DFT-HSE06 predicts that Ru at an interstitial site (Ruᵢ) in wurtzite GaN (lowest-energy configuration for each charge state) (remark: not checked against measurements) has a trace of the relaxation volume tensor for q = +2, E_F at the VBM of 13.2 Å3, a trace of the relaxation volume tensor for q = +2, E_F at the CBM of 25.4 Å3, a gradient of formation energy against tensile biaxial strain, (001) plane, charge +2, p-type limit (E_F at VBM) of -377 meV/% and a ∂E_form/∂ε for [100] uniaxial loading with free lateral relaxation, tensile strain positive, charge +2, Fermi energy at the VBM of -128 meV/%.